When Na4MnTeO6 (C2) is calculated with r²SCAN+U, the magnetization M is 0.0 μB per atom. When the cesium rubidium molybdenum selenide CsRbMoSe4 (P2_1/m, monoclinic) is calculated with r²SCAN+rVV10, the cesium electric field gradient (V_zz) is -2.35 ×10²¹ V/m², the EFG asymmetry parameter η at the Cs site is 0.82, the absolute value of eQV_zz/h at the cesium nucleus is 0.195 MHz, the highest nuclear quadrupole resonance frequency of cesium is 0.039 MHz, the rubidium electric field gradient (V_zz) is 2.50 ×10²¹ V/m² and the EFG asymmetry parameter η at the Rb site is 0.74. When CaYCo4 intermetallic (F-43m, cubic) is calculated with r2SCAN meta-GGA, the λ at the reflectance dip is 390 nm and the reflectivity at the bottom of the spectral dip is 45 %. We ran r²SCAN+rVV10 on the cesium sodium lead chloride CsNa3Pb4Cl12 (Im-3, cubic) and found that its centroid of the occupied Cl 3p PDOS (E_VBM = 0) is -2.49 eV. We ran r2SCAN meta-GGA on Sr2CaAu4Sn3 intermetallic (P-4m2, tetragonal) and found that its electron occupation of the 5d subshell per gold atom is 9.7, its DOS-weighted average of E − E_F over occupied Au 5d states is -4.89 eV, its electron occupation of the 5s subshell per tin atom is 1.7, its DOS-weighted average of E − E_F over occupied Sn 5s states is -7.44 eV, its electron occupation of the 5p subshell per tin atom is 3.5 and its DOS-weighted average of E − E_F over occupied Sn 5p states is -2.67 eV. When the lithium manganese oxide Li5Mn5O12 (C2/m, monoclinic) is calculated with r²SCAN+U shifted to the HSE06 gap, the zero-frequency electronic refractive index is 2.21, the ε_∞ is 4.90, the refractive index at 589 nm is 2.39, the long-wavelength Δn is 0.345, the birefringence at 589 nm is 0.486 and the threshold energy for direct absorption of 1 per micrometer is 2.29 eV. We ran r²SCAN+U on Fe2Pd(P2O7)2 (P2_1/c, monoclinic) and found that its iron electric field gradient (V_zz) is 2.70 ×10²¹ V/m² and its EFG asymmetry parameter η at the Fe site is 0.54. When orthorhombic U is calculated with r2SCAN meta-GGA, the ⟨V_Bader⟩(U) is 19.6 Å³. We ran r2SCAN meta-GGA on kyawthuite (BiSbO4) (C2/c) and found that its electron occupation of the 6s subshell per bismuth atom is 1.8, its centroid of the occupied Bi 6s PDOS (E_VBM = 0) is -8.04 eV, its electron occupation of the 6p subshell per bismuth atom is 1.2, its centroid of the occupied Bi 6p PDOS (E_VBM = 0) is -3.85 eV, its electron occupation of the 5s subshell per antimony atom is 0.7 and its centroid of the occupied Sb 5s PDOS (E_VBM = 0) is -8.31 eV. When the nickel bismuth sulfide Ni2BiS (Pmma, orthorhombic) is calculated with r²SCAN+rVV10, the nickel 3d density of states at the Fermi energy per eV per nickel atom is 0.54, the bismuth 6s density of states at the Fermi energy per eV per bismuth atom is 0.014, the bismuth 6p density of states at the Fermi energy per eV per bismuth atom is 0.61 and the sulfur 3p density of states at the Fermi energy per eV per sulfur atom is 0.27. We ran r2SCAN meta-GGA on SrPdAuAl2 intermetallic (P4/nmm, tetragonal) and found that its plasma energy ħω_p is 4.78 eV, its Fermi velocity v_F (rms) is 6.54 ×10⁵ m/s, its ρ_0λ product is 14.6 ×10⁻¹⁶ Ω m², its plasma frequency along the direction where it is lowest is 3.64 eV, its highest plasma frequency ω_p in any direction is 5.26 eV and its product of bulk resistivity and mean free path (ρ_0λ) along the optimal axis is 12.1 ×10⁻¹⁶ Ω m². We ran r²SCAN+rVV10 on La4AsSeS2 (P2/m) and found that its arsenic electric field gradient (V_zz) is -0.64 ×10²¹ V/m², its EFG asymmetry parameter η at the As site is 0.91, its absolute value of eQV_zz/h at the arsenic nucleus is 4.78 MHz, its highest nuclear quadrupole resonance frequency of arsenic is 2.70 MHz, its selenium electric field gradient (V_zz) is -1.36 ×10²¹ V/m² and its EFG asymmetry parameter η at the Se site is 0.60. When Ba2Rh4Sb3As (P-4m2, tetragonal) is calculated with r2SCAN meta-GGA, the ⟨V_Bader⟩(Ba) is 24.4 Å³, the ⟨V_Bader⟩(Rh) is 21.2 Å³, the ⟨V_Bader⟩(Sb) is 23.6 Å³ and the ⟨V_Bader⟩(As) is 20.4 Å³. We ran r2SCAN meta-GGA on BaMg2Ag2 intermetallic (I4/mmm, tetragonal) and found that its Im ε_inter at ħω = 3 eV is 3.2 and its Im ε_inter at ħω = 5 eV is 2.8. When the barium platinum gallium phosphide Ba2Pt6GaP (R-3m, rhombohedral) is calculated with r2SCAN meta-GGA, the ⟨ε_2^inter⟩ (800–2500 nm) is 31. When HfZrRhPd (F-43m) is calculated with r2SCAN meta-GGA, the electron occupation of the 5d subshell per hafnium atom is 2.8, the DOS-weighted average of E − E_F over occupied Hf 5d states is -2.93 eV, the electron occupation of the 4d subshell per zirconium atom is 2.9, the DOS-weighted average of E − E_F over occupied Zr 4d states is -2.80 eV, the electron occupation of the 4d subshell per rhodium atom is 8.3 and the DOS-weighted average of E − E_F over occupied Rh 4d states is -3.21 eV. When the scandium titanium tantalum carbide ScTi2TaC4 (I4/mmm, tetragonal) is calculated with r2SCAN meta-GGA, the scandium 3d density of states at the Fermi energy per eV per scandium atom is 0.068, the titanium 3d density of states at the Fermi energy per eV per titanium atom is 0.14, the tantalum 5d density of states at the Fermi energy per eV per tantalum atom is 0.10 and the carbon 2p density of states at the Fermi energy per eV per carbon atom is 0.14. When the tantalum niobium zinc carbide Ta4Nb2Zn3C3 (C2/c, monoclinic) is calculated with r2SCAN meta-GGA, the nearest-neighbour Ta–C distance is 2.15 angstrom, the nearest-neighbour Nb–C distance is 2.20 angstrom and the nearest-neighbour Ta–Zn distance is 2.80 angstrom. When Ac2SeF4 (R-3m, rhombohedral) is calculated with HSE06 hybrid DFT, the computed minimum direct band gap is 4.74 eV, the computed band gap with SOC is 4.56 eV and the computed min. direct gap (incl. SOC) is 4.56 eV. When TaWIr2 (Pmma) is calculated with r2SCAN meta-GGA, the CIE 1976 lightness is 77, the a* value is 0.00, the colour coordinate b* is -5 and the chroma C* is 5. When CuTeSe (P2_13, cubic) is calculated with r2SCAN meta-GGA, the average volume per atom is 22 Å^3/atom. When the potassium cerium thorium selenide K3CeTh2Se6 (C2/m, monoclinic) is calculated with r²SCAN+rVV10, the absolute value of the spin moment μ_S at the Ce site (SOC included) is 1.10 Bohr magnetons. When the protactinium tin selenide PaSn2Se4 (Pbam, orthorhombic) is calculated with r²SCAN+rVV10, the enthalpy of formation is -0.9 eV atom⁻¹. When the cerium iron aluminum sulfide Ce3FeAlS7 (P6_3, hexagonal) is calculated with r2SCAN meta-GGA, the enthalpy of formation is -1.9 eV atom⁻¹.